A neutral vacancy on the zinc sublattice (site 1 of 2) in Mg$_3$CdZn$_2$O$_6$ (P3m1, No. 156) (vs. pure elements, 36 atoms/cell) was studied in SevenNet-l3i5 (machine-learned potential), where its energy of formation equals 5.16 eV.
Within rSCAN, a (111) slab of face-centered cubic Au (film thickness 11.7 Å) is found to have a near-Fermi-level density of states (DOS, window half-width ≈ 0.2 eV) of 0.281 states/eV per atom.
A (010) film of IrNiSi$_2$ (ca. 12 Å thick, in the ordered crystal's own setting, outermost Ir sites occupied by Pt) was studied in PBE, where its near-Fermi-level density of states (DOS, window half-width ≈ 0.2 eV) equals 0.421 states/eV per atom.
Within PW91, a (0001) slab of 4H-Ag (P6$_3$/mmc, No. 194) (film thickness 16.7 Å) is found to have a near-Fermi-level density of states (DOS, window half-width ≈ 0.2 eV) of 0.293 states/eV per atom.
Within PBE, a neutral aluminum interstitial in Zr$_{10}$Al$_6$O (P-31m, No. 162) (supercell of 34 atoms) is found to have a maximum host-atom displacement of 0.265 angstrom.
Within r2SCAN, a (11-20) slab of w-BN (P6$_3$mc, No. 186) (film thickness 8.9 Å) is found to have an E$_{vac}$ − E$_{VBM}$ of 6.89 eV.
Within PBE, zinc blende InP is found to have a length of lattice vector a of 5.959 angstrom, a volumetric mass density of 4.576 g/cm^3, an average nearest-neighbour interatomic distance of 2.580 angstrom and an In–neighbour distance averaged over the 4 closest atoms of 2.580 angstrom. Experiment gives it a = 5.869 Å (zincblende, table headed low temperature) and a density of 4.8 g/cm³ (given as specific gravity).
The (0001) surface of LuAl3 (P63/mmc) (9.2 Å film) was studied in BLYP (remark: doubtful: it includes the strain energy of another functional's geometry), where its surface energy γ equals 0.81 J/m².
Within r2SCAN, a neutral vacancy on the cadmium sublattice (4-fold site) in CsCd$_4$As$_3$ (R-3m, No. 166) (vs. pure elements, 32 atoms/cell) is found to have an energy of formation of 1.32 eV.
Y2AlGaO6 (R-3) was studied in revPBE, where its calculated E$_g$ equals 4.39 eV.
Within MACE-MPA-0 (machine-learned potential), In2Al2GaAs5 (C2) is found to have a mean atomic volume of 25.8 Å^3/atom.
Within PBEsol, a neutral arsenic interstitial in zinc blende InAs (32-atom supercell, As-rich conditions) is found to have an energy of formation of 2.55 eV.
A (0001) slab of C40 TaGe$_2$ (film thickness 6.7 Å) was studied in r²SCAN+rVV10, where its near-Fermi-level density of states (DOS, window half-width ≈ 0.2 eV) equals 0.890 states/eV per atom.
Within CHGNet 0.3.0 (machine-learned potential), a (110) slab of zinc blende InN (film thickness 5.3 Å) is found to have a surface energy γ of 0.74 J/m².
A (100) slab of monoclinic CoGe (film thickness 5.7 Å) was studied in PBEsol, where its work function φ equals 4.53 eV.
Ga$_4$TeSe$_2$S (P3m1, No. 156) was studied in PBE+D3(BJ), where its calculated widest gap in the density of states around E$_F$ equals 0.415 eV and its calculated ε(lowest unoccupied) − ε(highest occupied) equals 0.415 eV.